r2SCAN+rVV10 gives C32H30N6O6V2 (space group P-1) a mh* (∥ a) of 12 m₀.
DFT-r2SCAN gives Sr3PuRe2N8 (space group P-3m1, trigonal) a hole effective mass in the ab plane of 3.2 m₀ and a c-axis hole mass mh,c of 2.6 m₀.